Computed values

formula; symmetry; system; theory; result
SrCa4Au2; -; (001) film, about 8 Å thick (on the ordered crystal's own axes), with Mg for the outermost Ca; DFT (PBEsol); workfunction 2.87 eV
Mg3ZnIn; C2/m; (001) surface, 9.3 Å film; DFT-LDA; electronic density of states near the Fermi level (within about 0.2 eV) 0.397 states/eV per atom
La6IrP2Se3; P-1; neutral interstitial hydrogen atom (H_i), 36-atom cell; vdW-DF-cx; electronic density of states near the Fermi level (within about 0.4 eV) 0.496 states/eV per atom
FeIrB; Fdd2; -; DFT (PBEsol); "electronic density of states near the Fermi level (within about 0.4 eV) 0.657 states/eV per atom; spin polarization near EF -32.04 %; largest atomic spin magnetic moment 2.298 μ_B"
CsVS2O8; P-3; -; PBEsol+DMFT; "largest lasting magnetic moment of any d shell in the paramagnetic regime 1.962 μ_B; maximum instantaneous local moment of a d shell 2.147 μ_B"
Tl2LiMnH6; P-3m1; -; HSE06 hybrid DFT; magnetic moment 0.20 Bohr magnetons per atom
Nb3S4; P63/m; copper substitutional on niobium (CuNb), 1 in 12; HSE06 hybrid DFT; substitutional energy 2.45 eV
Sc4GaN3; P63/mmc; sulfur substitutional on nitrogen (SN) (site 1 of 2), 16.7% S; DFT-LDA; electronic density of states near the Fermi level (within about 0.4 eV) 0.331 states/eV per atom